Calculated properties

According to r2SCAN, Ti3Ru3Ir2PtSn3 (space group Imm2) has a formation energy from the elements of -0.6 eV atom⁻¹.
According to r2SCAN, ZnMgCaBa (space group F-43m) has a DOS near E_F (about ±0.4 eV) of 0.819 states/eV per atom.
According to r2SCAN, a vanadium-on-iridium substitution (site 2 of 2) in IrTa (space group Pmma) (8.33% V) has a lattice parameter a of 13.83 Å, a b of 2.904 Å, a unit-cell parameter c of 4.783 Å, an average bond length at the dopant site (12 nearest neighbors) of 2.860 Å and a relative change in volume per atom of 0.326 %.
According to r2SCAN, a neutral O vacancy (next to 1 Fe and 1 Hf) in Ba3HfFe2O9 (space group P-3m1) (30-atom cell) has a mean outward NN displacement Δr around the defect of 0.217 Å and a maximum change in position of a host atom of 0.220 Å.
According to r2SCAN, a niobium-on-zirconium substitution in ZrHfCGe (space group P-6m2) (1 in 8) has a DOS near E_F (about ±0.4 eV) of 0.365 states/eV per atom.
According to LDA, B4P2AsSb (space group R3m) (remark: doubtful: it includes the strain energy of another functional's geometry) has a formation energy from the elements of 0.0 eV atom⁻¹.
According to r2SCAN, the (010) facet of Ga₂Zn₆Mg (space group Immm) (3.7 Å film) has a mean distance to the closest neighbouring atom of 2.619 Å, a film thickness (nucleus to nucleus) of 2.635 Å and a smallest interatomic separation of 2.514 Å.
According to optPBE-vdW, a neutral vacant tellurium site (next to 3 Pb) in a sheet of ZnPbTe₂ (36-atom cell, from the pure elements) (remark: doubtful: it includes the strain energy of another functional's geometry) has an E_f of 1.5 eV.
According to r²SCAN+D4, the (010) facet of Zn₄CdTe₅ (space group Cm) (8.7 Å film) has an IP of 5.5 eV.
At the PBEsol level, Ru substituting for Fe (site 2 of 3) in Fe7Ni (space group P4/mmm) (1 in 28) (remark: doubtful) shows a lattice parameter a of 4.896 Å, a unit-cell parameter c of 3.464 Å, an average bond length at the dopant site (12 nearest neighbors) of 2.480 Å and a relative change in volume per atom of 1.028 %.
At the HSE06 level, Sc2Te3 (space group R-3c) shows a formation energy from the elements of -1.4 eV atom⁻¹.
At the PBEsol level, the (010) facet of CrTi₅N₆ (space group C2/m) (4.4 Å film) (remark: not the ground state) shows a work function Φ of 3.5 eV.
At the r2SCAN level, Sn₂CaBaO₆ (space group Pmn2₁) shows a lattice parameter a of 8.077 Å, a b of 5.786 Å and a unit-cell parameter c of 5.718 Å.
At the LDA level, SnWV₄ (space group Cmmm) shows a DOS near E_F (about ±0.4 eV) of 0.956 states/eV per atom.
At the PBEsol level, Pt₃Co₈ (space group C2/m) shows a DOS near E_F (about ±0.4 eV) of 1.123 states/eV per atom, a spin polarization near E_F of -55.00 %, a G_VRH of 107.2 GPa, a Hill-averaged Young's modulus of 280.7 GPa, a maximum atom-resolved spin moment of 1.754 Bohr magnetons and a Poisson's ratio (Hill) of 0.309.
At the rVV10 level, N substituting for O (site 2 of 3) in Mg2CdSn3O6 (space group P1) (1 in 12) (remark: doubtful: it relaxed to a cell whose proportions differ from the given one's by over 8%) shows a total spin moment per cell of 0.908 Bohr magnetons and a maximum atom-resolved spin moment of 0.279 Bohr magnetons.
According to SevenNet-l3i5 (machine-learned potential), the (100) surface of Sn2MnTe4 (space group C2/m) (13.5 Å film) has a surface energy per unit area of 0.2 J/m2.
According to HSE06, a film with its surfaces parallel to the (100) planes of SnZnCo (about 10 Å thick (on the ordered crystal's own axes), with Fe for the outermost Co) (remark: doubtful: the cells may be in different spin or electronic states, so their differences needn't come from the stated change) has a work function Φ of 4.4 eV.
According to PBEsol, Cs2Rb2AgAuP2 (space group C2) has an orientationally averaged effective hole mass (harmonic average) of 1.814 mₑ, a G_VRH of 8.07 GPa, a Hill-averaged Young's modulus of 21.46 GPa, a maximum zone-centre phonon frequency ω_max of the modelled cell of 298.0 cm⁻¹, an energy of mixing ΔE_mix (reference states: CsRbAuP and CsRbAgP, both in space group Ama2) of -1.439 meV atom⁻¹ and a Poisson's ratio (Hill) of 0.330.
According to GAM, neutral antisite iodine on the platinum sublattice in a sheet of PtAcI (24-atom cell) (remark: doubtful) has a total spin moment per cell of 1 Bohr magnetons.
According to r2SCAN, SnTl₂O₃ (space group Pnma) has a calculated largest eigenvalue gap in the neighborhood of the Fermi level of 1.486 eV and a calculated gap between the highest occupied and lowest unoccupied levels of 1.486 eV.
According to HSE06, a neutral vacant strontium site (5-fold site) in SnIn₅Sr₃Ba₂ (space group P-6m2) (33-atom cell, from the pure elements) (remark: doubtful: it includes the strain energy of another functional's geometry) has an E_f of 2.1 eV.
According to r2SCAN, the (110) surface of RuB (space group I41md) (7.0 Å film) has a work function Φ of 4.2 eV.
At the r2SCAN level, a film with its surfaces parallel to the (001) planes of cesium borohydride (CsBH₄) (about 14 Å thick (on the ordered crystal's own axes), with Cl for the outermost H) shows an IP of 4.6 eV.